Calculated properties

CrMoO$_6$ (No. 11), (001) biaxial strain, ε$_∥$ = -2.25%, ε$_⊥$ = 0 | rev-vdW-DF2 | m$_h$* (harmonic average over directions): 1.703 m_0 | ΔE vs. the undeformed cell: 7.835 meV per atom | average in-plane normal stress (+ tensile, − compressive): -4.309 GPa
Mo$_2$CoNiSi$_2$ (No. 166), uniaxial strain ∥ [11$\bar{2}$0]: +1.5% | DFT-PBEsol | density of electronic states g(E) within roughly 0.2 eV on either side of the Fermi level: 0.662 states/eV per atom | ΔE vs. the undeformed cell: 1.328 meV per atom | σ$_{uniaxial}$ (tensile > 0): 2.180 GPa
ordered Ge$_{0.375}$Sn$_{0.375}$Si$_{0.25}$ (No. 8), pressure: 4.5 GPa | DFT-PBE | cell volume per atom: 27 A^3/atom
ordered W$_{0.5}$Mo$_{0.5}$Te$_2$ (No. 59), uniaxial strain ∥ [001]: +1.5% | DFT-PBE | m$_h$* (harmonic average over directions): 1.354 m_0
BNbO$_4$ (No. 65) | rev-vdW-DF2 | lowest zone-center optical phonon frequency (negative if imaginary): -637.0 cm⁻¹
CdInAlO$_4$ (No. 74), biaxially strained by +2.4% in the (001) plane | DFT-PBE | cell volume per atom: 13 A^3/atom
Zr$_6$CoAl$_2$ (No. 189), uniaxial strain ∥ [11$\bar{2}$0]: +1.5% | PET-OMat-S (machine-learned potential) | ΔE vs. the undeformed cell: 1.543 meV per atom | σ$_{uniaxial}$ (tensile > 0): 1.645 GPa
ordered SnS$_{1.5}$Se$_{0.5}$ (No. 8), Cm-type ordering | HSEsol (remark: doubtful: it includes the strain energy of another functional's geometry) | energy relative to the P2/m ordering: 0.141 meV per atom